1. Mo(110) (clean surface), S atom (bonded to 4 Mo of the surface) of reacted SOCl2 (split into S (on Mo), O (on Mo) and 2 × Cl (on Mo)), 0.89 nm⁻² coverage: r2SCAN+rVV10 (remark: other products may be lower) minimum S–Mo bond distance to the substrate 2.39 Å, longest adsorbate–surface S–Mo bond 2.76 Å, Δz above the uppermost heavy atom of the adsorbate-free surface 1.7 Å